Simulation summary

## yttrium copper phosphide YCu3P2 (P-3m1)
PET-OMat-S (machine-learned potential) results
average volume per atom: 15.0 A^3/atom

## barium platinum silicide Ba2PtSi (R3m)
r²SCAN results
average volume per atom: 37.3 A^3/atom

## ordered LaPSe0.25S0.75 (Pmn21)
r²SCAN results
average volume per atom: 23.7 A^3/atom

## Pd-Cu-Sn compound Pd4Cu3Sn2 (C2/m)
PET-MAD-S 1.6 (machine-learned potential) results
average volume per atom: 15.0 A^3/atom

## Ta4VPd (Amm2)
MACE-MPA-0 (machine-learned potential) results
average volume per atom: 16.9 A^3/atom

## Ga2SeSTe (Cc)
r²SCAN results
average volume per atom: 27.5 A^3/atom

## Au6Ca3Si5Ge (Fmm2)
GGA-PBEsol results
average volume per atom: 18.9 A^3/atom

## Ca2ZnNBi (P21/m)
GGA-PBEsol results
average volume per atom: 22.0 A^3/atom

## Hf-Zn compound Hf5Zn3 (P4/mmm)
GGA-PBEsol results
average volume per atom: 18.6 A^3/atom

## V2CSn MAX phase (P63/mmc)
GGA-PBEsol results
average volume per atom: 13.2 A^3/atom

## ordered Zn0.5Mg0.25Cd0.25S0.75Se0.25 (Pm)
PET-OMat-S (machine-learned potential) results
average volume per atom: 23.2 A^3/atom

## Ag-Pd-Al compound AgPdAl3 (P3m1)
r²SCAN results
average volume per atom: 16.7 A^3/atom